DFT results

Calculations on acac* + N2H4* → Hacac* + NH2NH* on Pt(111) (Hacac: acetylacetone (enol), acac: acetylacetonate) with optB88-vdW//rev-vdW-DF2 (remark: not checked against measurements) yield a surface reaction energy ΔE, each adsorbate in its own cell of -0.23 eV.
Calculations on a freestanding Hf0.5Zr0.5O2 membrane with (111) faces and 5 cation layers, derived from the centrosymmetric Pbcn polymorph (indexed on a 4.9 × 5.7 × 5.2 Å cell, Hf and Zr in alternate planes, with 1 HF taken up on each face per 48 Å² cell) with r2SCAN+rVV10 (remark: not checked against measurements; it may have no barrier to the lower form; sensitive to the arrangement of H; only metastable; the k-mesh can miss a band edge) yield an electron affinity from the bulk band edge for the surface with the higher vacuum level of 2.87 eV and a depth of the bulk conduction band minimum below vacuum on the lower-vacuum-level side of 2.78 eV.
With r2SCAN ΔSCF, we obtain for the (Ta(Zr) + Ge(Zr)) complex in monoclinic zirconium(IV) oxide (P21/c) (charge -1, atom: Ge with 3 O at 1.93 to 2.03 Å, part of the defect) (remark: such values missed their lab check) a Ge 2p core-level binding energy shift relative to substitutional Ge on the Zr site in charge state 0 of -2.04 eV, an initial-state contribution to the Ge 2p core-level shift relative to substitutional Ge on the Zr site in charge state 0 of -2.05 eV and a final-state relaxation contribution to the Ge 2p BE shift (reference: Ge on the Zr sublattice at charge 0) of 0.01 eV.
Calculations on Sb_Os at the (0001) I2 stacking fault in osmium (P63/mmc) with r2SCAN (remark: this method missed its lab check; the reference site may not be converged) yield a change in fault energy per 1% of sites, estimated for a dilute random solid solution of -54.2 mJ/m².
Calculations on Si on Ga's site with added H near the interface of SiO2 on the polar faces of GaN (3.3 Å into the GaN from interface 1, the Ga face, (0001), of GaN against SiO2) with HSE06 (remark: one site in one model; its depth differs with its charge; this method missed its lab check) yield a thermodynamic charge transition level ε(+2/+1) referenced to the GaN valence band maximum of 2.31 eV and a thermodynamic charge transition level ε(+1/0) referenced to the GaN valence band maximum of 2.65 eV.
With HSE06, we obtain for Rh on Zn's site in wurtzite ZnO (P63mc) (charge +2, spin 1/2, about Cs symmetry, nucleus: O with 1 Rh at 1.93 Å and 3 Zn at 2.00 to 2.09 Å, 1.93 Å from the atom with the most spin, mean of 2 alike) an integrated p spin density inside the atomic PAW sphere of 0.105 electrons.
Calculations on the formation of 2 O* from surface-bound O2 on the (211) facet of Ir with CH2CHCH2 already adsorbed at an areal density of 1.8 nm⁻² (1.09 nm² cell) with RPBE//rev-vdW-DF2 (remark: no saddle was found on the path) yield a forward barrier on the proposed reaction coordinate, measured from the adsorbed reactant of 0.01 eV and a peak energy of the proposed pathway relative to the adsorbed products at infinite separation of 2.38 eV.
With r2SCAN+rVV10, we obtain for the etch step (*Si)2(*SiH)Si• + HF(g) → (*Si)2(*SiH)SiF + H(g) (the dangling bond taking F from HF) on (2×1)-reconstructed Si(100) surface with each dimer atom capped by a single H (1.18 nm² cell) a length of the newly formed Si–F bond in the product of 1.62 Å.
Calculations on an O atom (bonded to 4 In; 3.36 Å from the defect) (the lower in coupling of 2 such) at an O vacancy with one H 2.1 Å away (charge -1; as H on metal; the missing O was bonded to 3 In; the metals nearest to the vacant site are In at 1.6 Å, In at 1.8 Å, In at 2.1 Å, In at 3.6 Å and In at 3.8 Å) in a-In2O3 with LAK on r2SCAN geometries (remark: such values missed their lab check; a learned potential made the glass; it may ionize in a larger cell; metals trap two of the electrons, and in HSE06 such forms are almost never as stable as charge +1) yield a ¹⁷O C_Q of -1.85 MHz.
Calculations on the (V(Al) + N(i)) complex in ReAl6 (Cmcm) (vacancy on the 8e Al site, in a hole beside the vacant site) with RPBE + defect scattering theory (remark: not checked against measurements; only the initial slope, as a whole at.% may add far less; another form may be the real one) yield a Δρ0,avg/c in the dilute limit of 94.2 μΩ cm per at.%.
Calculations on the Fe(Ti) defect in rutile titanium(IV) oxide (P42/mnm) (charge -1, spin 5/2, about D2h symmetry, nucleus: Ti with 6 O at 1.92 to 2.00 Å, 2.96 Å from the atom with the most spin, mean of 2 alike) with PBEsol on HSE06 geometries yield a site spin magnetisation (Voronoi-cell integration) of 0.010 electrons.
With rev-vdW-DF2, we obtain for Ir_Mo in MoSi2(10-11) (hexagonal, Si termination, site depth 4.6 Å) (remark: this method missed its lab check on pure metals) an Ir-for-Mo substitution energy vs. solid iridium and molybdenum of 0.62 eV.
Calculations on an O atom (bonded to 1 In and 2 Ga; 2.39 Å from the defect) at interstitial H (charge +1; as a hydroxyl; nearest metals In at 2.5 Å, Ga at 2.5 Å, Ga at 2.7 Å, Ga at 3.1 Å and Ga at 3.1 Å) in amorphous In-Ga oxide (In:Ga = 1:1) with r2SCAN (remark: such values missed their lab check; a learned potential made the glass; includes a lasting rearrangement of the glass) yield a ¹⁷O C_Q of 3.59 MHz and an asymmetry parameter η of the electric field gradient tensor of 0.85.
With transition-state theory on PBEsol, we obtain for an Ir adatom on Zr(0001) (remark: the same calculation in r2SCAN+rVV10 missed its lab check on barriers; the adatom is metastable, as it's lower once it enters or rearranges the surface) an adatom hop rate per path along the easy diffusion direction at 25 °C of 49000 s⁻¹, an adatom hop rate per path along the easy diffusion direction at 100 °C of 1.7e+06 s⁻¹, an adatom hop rate per path along the easy diffusion direction at 250 °C of 1e+08 s⁻¹ and an adatom hop rate per path along the easy diffusion direction at 400 °C of 9.7e+08 s⁻¹.
With rev-vdW-DF2, we obtain for the band of the skeletal bend at CH bonded to two C and Hf (mixed with the bend of CH bonded to two C and Hf; the higher in wavenumber of 2 such; 3 modes per cell) at the reacting site after the step O-Hf(C5H5)2Cl* + H2O → O-Hf(C5H5)2(OH)* + HCl (earlier: HfCp2Cl2 binds at O-H and loses Cl as HCl) on low-cristobalite SiO2(101) (single-silanol coverage: 4.9 nm⁻²) (1.6 nm² cell) (remark: not checked against measurements; the product may have lower forms) a surface-normal component of the infrared intensity per cell of 1.1 km/mol.
With r2SCAN, we obtain for the Cl(i) defect in tungsten silicide (I4/mmm) (most stable site, Cl next to 2 W and 6 Si) a shortest Cl-W interatomic distance of 2.19 Å, a shortest Cl-Si interatomic distance of 2.20 Å and a separation of the chlorine atom from the closest ideal Cl-neighboring silicon lattice site of 1.66 Å.
Calculations on Hf0.75Zr0.25O2 (Pca2₁) doped with Ge at 3.12% of the cation sublattice (stress-free, one quasi-random Hf23Zr8GeO64 cell) with r2SCAN+rVV10 yield a volume/cation of 33.27 Å3 and an average polar distortion amplitude per anion, measured from the fluorite positions of 0.266 Å.
With r2SCAN, we obtain for the Pt(Ga) defect in zincblende gallium monophosphide (net spin 1 μB at charge 0 and 0 μB at charge -1) (remark: the spin is unsure; a lower electronic state was found; such values missed their lab check) a Franck–Condon energy EFC in final charge state 0, from the ground-state geometry of initial charge state -1 of 0.18 eV, a SHR in charge state 0, from the geometry of charge state -1 of 13, an energy of the effective phonon mode at charge 0, 1D configuration coordinate for the 0/-1 transition of 13 meV, a Franck–Condon energy EFC in final charge state -1, from the ground-state geometry of initial charge state 0 of 0.16 eV, a SHR in charge state -1, from the geometry of charge state 0 of 12 and an energy of the effective phonon mode at charge -1, 1D configuration coordinate for the 0/-1 transition of 12 meV.
With r2SCAN on HSE06 geometries, we obtain for the (In(Ga) + B(Ga)) complex in wurtzite gallium mononitride (P63mc) (charge +1, spin 1/2, about C1 symmetry) a net unpaired spin on all boron atoms combined of 0.00 electrons, a net unpaired spin on all gallium atoms combined of -0.02 electrons, a net unpaired spin on all indium atoms combined of 0.00 electrons and a net unpaired spin on all nitrogen atoms combined of 1.02 electrons.
Calculations on HF-mediated Ga–P bond scission in the GaP model cluster Ga(OH)2(H2O)-PH2 in water (3 further explicit waters, etchant at 1 mol/L, direct path with no adduct) with PBE0-D3(BJ)/SMD//B3LYP-D4 (remark: this method missed its lab check; includes the metal's uptake of water; the metal may hold too few waters) yield a Gibbs free energy of the reactant complex relative to the separated reactants at 25 °C of -20.3 kJ mol⁻¹, a ΔG‡ of the first step (H transfer) measured from the separated reactants at 25 °C of 28.0 kJ mol⁻¹, a ΔG(intermediate) vs. separated reactants (bond intact, no new ligand on the metal except H2O, 25 °C) of 9.2 kJ mol⁻¹, a Gibbs energy of the second transition state relative to the separated reactants (Ga-F forms, Ga-P breaks and H transfer, 25 °C) of 35.6 kJ/mol and a Gibbs free energy of the product complex relative to the separated reactants at 25 °C of -27.2 kJ mol⁻¹.
Calculations on the (V(Ga) + Si(Ga)) complex in zincblende gallium monoarsenide (charge 0, spin 1, about C1 symmetry, nucleus: As with 1 Si at 2.36 Å and 2 Ga at 2.46 to 2.48 Å, 3.9 Å from the atom with the most spin) with PBEsol on HSE06 geometries (remark: the ground state is unsure; rough, as it's sensitive to the k-mesh; the isotropic part lacks core polarization; in a test radical the isotropic part was over 25% off the all-electron value) yield a ⁷⁵As isotropic hfcc of 58.7 MHz and an axial hyperfine interaction parameter b for ⁷⁵As (where A∥ = a + 2b) of 10.1 MHz.
Calculations on a short-circuited W(110)/wurtzite Al0.67Sc0.33N(0001)/W(110) capacitor (8 cation planes thick, ordered alloy with zigzag chains of the rarer cation, bcc W strained to fit the film, abrupt single-domain model, with 2/3 N added for each outermost cation at its top interface, polarized toward the top interface) with PBEsol with a finer k-mesh on r2SCAN+rVV10 geometries (remark: not checked against measurements; includes any change in the interface's reconstruction) yield an uncorrected N incorporation energy at the stoichiometric interface, referenced to N2 at 0 K of -2.08 eV per N added.
Calculations on GaN (hexagonal, P63mc) with 6.25% Hf occupancy on the Ga site (2.7×10²¹ cm⁻³) (periodic array of neutral dopants, at the undoped r2SCAN lattice, no spin-orbit coupling) with TASK on r2SCAN geometries (remark: not checked against measurements) yield a computed bandgap of the undoped material of 2.987 eV.
Calculations on the (Y(Hf) + F(O)) complex in m-hafnium(IV) oxide (charge -1, spin 1/2, on the O site with 3 Hf at a mean 2.08 Å, about C1 symmetry, nucleus: Hf with 6 O at 2.07 to 2.27 Å and 1 F at 2.16 Å, with the most spin) with HSE06 yield a site spin magnetisation (Voronoi-cell integration) of 0.285 electrons, a Ns↑ − Ns↓ in the atom's PAW sphere of 0.002 electrons, an integrated p spin density inside the atomic PAW sphere of 0.003 electrons and a d-orbital spin population in the atom's PAW sphere of 0.249 electrons.